Calculated properties

Q: What does DFT-r2SCAN give for an O atom (bonded to 1 In and 2 Ga; 3.04 Å from the defect) at interstitial H (charge -1; as a hydroxyl; nearest metals Ga at 2.5 Å, Zn at 2.5 Å, In at 2.7 Å, Zn at 3.0 Å and In at 3.1 Å) in reduced-density amorphous InGaZnO4 (ρ = 5.24 g cm⁻³) (remark: not checked against measurements; a learned potential made the glass; it may ionize in a larger cell; metals trap two of the electrons, and in HSE06 such forms are almost never as stable as charge +1; includes a lasting rearrangement of the glass; without the cell's charged background, about 0.2 eV higher per unit of positive charge; with the core hole its sign may differ)?
A: The initial-state oxygen 1s core-electron binding energy minus its mean value in the film without defects is 0.04 eV and the initial-state chemical shift of the O 1s XPS binding energy from the same atom's defect-free value is -0.30 eV.